Simulation summary

- gaseous Ge2H6, name: digermane: PBE0-D3(BJ)//ωB97X-D3(BJ) vertical ionization energy 10.22 eV
- monoclinic Hf₀.₅Zr₀.₅O₂, space group P21/c, doped with aluminum (6.25% of cation sites) and containing 1.56% compensating oxygen vacancies, +2% biaxial strain relative to the polar phase's (001) plane, lowest-energy orientation for this phase, one Hf₁₅Zr₁₅Al₂O₆₃ SQS cell: r2SCAN+rVV10 density 7.672 g/cm³, effective polar phonon frequency 347 cm-1
- surface reaction CH₃C(O)NCH(ads) + O(ads) → CH₃C(O)NC(ads) + OH(ads) on Co(0001): rev-vdW-DF2 (remark: this method missed its lab check; a lower path, on which other bonds change too, may exist) activation barrier from the separately adsorbed reactants 1.43 eV
- α-Al₂O₃ (space group No. 167), Ir_Al, defect charge of 0: r2SCAN Bader charge of O (mean over 6 atoms 2.0 Å from the defect's centre) -1.48 e, Bader charge of Al (one atom 2.6 Å from the defect's centre) 2.51 e, Bader charge of Al (mean over 3 atoms 2.8 Å from the defect's centre) 2.51 e, Bader charge of O (mean over 3 atoms 3.2 Å from the defect's centre) -1.67 e, Bader charge of Al (mean over 2 atoms 3.3 Å from the defect's centre) 2.51 e